compound, case, functional, remark, result
the transition state of the gas-phase abstraction SiCl(CH3)3 + O → SiCl(CH2)(CH3)2 + OH, triplet path, ωB97X-D3(BJ), -, magnitude of the imaginary frequency 1564 cm-1; total Hirshfeld charge on the first reactant's atoms 0.13 e; net spin population on the first reactant's atoms 0.56
the reaction CH2C(C)CH* → CH2CC* + CH* on Al/Cu-terminated η2-CuAl(001) (axes b < c < a), -, RPBE//rev-vdW-DF2, -, activation barrier from the adsorbed reactant 1.53 eV
"an SnS-type monolayer of SnSiS2 (Si and S above, Sn and S below)", "in a form with the polar displacement along the diagonal, on its own relaxed lattice", r²SCAN+rVV10, "not checked against measurements; the gap closes away from the polar form, so it's sensitive to the k-mesh", energy relative to the polar form 174.63 meV per 4-atom cell
Si vacancy with added 2 H near the interface of nitrided SiO2 on 4H-SiC(11-20), site 2.2 Å into 4H-SiC from slab interface 1, DFT (r2SCAN), one site in one model; one charge is only metastable; the passivant doesn't stay bonded at the defect; the defect moves or rebonds away from this site; includes a wider rearrangement of the stack; its rebonding leaves an atom further out short of a bond; its depth differs with its charge; the same calculation in HSE06 missed its lab check, transition level above valence band of 4H-SiC (+4/+2) -0.65 eV; transition level above valence band of 4H-SiC (+3/+2) -1.48 eV
"amorphous mixed oxide of indium, gallium and zinc in the atomic proportions 4:1:1", "H atom (neighbours Ga at 1.59 Å (which has 3 O), In at 2.40 Å (5 O); nearest O at 2.50 and 2.75 Å) at an O vacancy holding one H (charge +1; as H on metal; the missing O was bonded to 2 In and 1 Ga; nearest metals Ga at 1.7 Å, In at 2.4 Å, In at 2.6 Å, In at 3.3 Å and In at 3.6 Å)", DFT (r2SCAN), "such values missed their lab check, which had only other elements; a learned potential made the glass", quadrupole coupling C_Q of ²H 0.068 MHz; field-gradient asymmetry η 0.15
"initially bare Ru(10-10), after adsorbing 13.1 N per nm²", "reaction 1/2 N2(g) → N(surface), 0.92 nm² cell", rev-vdW-DF2//r²SCAN+rVV10, "r2SCAN+rVV10 missed its lab check; a rebuilt layer, which a real surface needn't reach; r2SCAN+rVV10's magnetism here may be an artefact", mean reaction energy (from zero up to this coverage) -0.32 eV; mean reaction energy (from 8.7 per nm² up to this coverage) 0.28 eV
monolayer HfOF2 in the NbOI2 structure, geometry optimization started from a polar phase, PBEsol with spin-orbit coupling, not checked against measurements; it has no polar well, calculated band gap 3.56 eV
"hydroxylated α-Al2O3(0001), with 5.1 terminal OH and 5.1 bridging OH per nm²", "reaction O-H* + ZnEt2 → O-ZnEt* + C2H6 (first ligand exchange), 1.37 nm² surface cell", r²SCAN+rVV10, -, H-C distance at the transition state (a bond that the reaction forms) 1.55 Å; Zn-O distance at the transition state (a bond that the reaction forms) 2.13 Å; O-H distance at the transition state (a bond that the reaction breaks) 1.24 Å; Zn-C distance at the transition state (a bond that the reaction breaks) 2.05 Å; lower bound on the transition state's imaginary frequency 1170 cm-1